[PBEsol on r2SCAN+rVV10 geometries] 6-cation-layer rutile (P42/mnm) TiO2(110) slab in vacuum, (2×1) surface supercell, unpassivated, 2 Dy_Ti + 1 V_O per 38 Å², dopants in the central layers (remark: not checked against measurements): solution energy (taking up bixbyite Dy2O3 and giving off rutile TiO2) = 0.655 eV per Dy, magnitude of the doping-induced change in the vacuum-level step = 0.70 eV
[r2SCAN+rVV10] polar o-phase (Pca21) ZrO2 (001) film with 6 layers of metal ions and vacuum on both sides, polar along c, 1×2 in-plane supercell, 2 ion pairs adsorbed (OH⁻ on the positive side, H⁺ on the negative side), 2 substitutional dysprosium on zirconium sites and 1 oxygen vacancy per 53 Å² supercell, dopants in the cation plane nearest the negative polar surface (remark: not checked against measurements): Dy solution energy with bixbyite Dy2O3 as the Dy source and monoclinic ZrO2 as the sink = -0.355 eV per Dy